Computed values

GFN1-xTB (tight binding) gives normal spinel MgGa2O4 (+2% biaxial strain parallel to (001)) an average volume per atom of 11.1 Å^3/atom.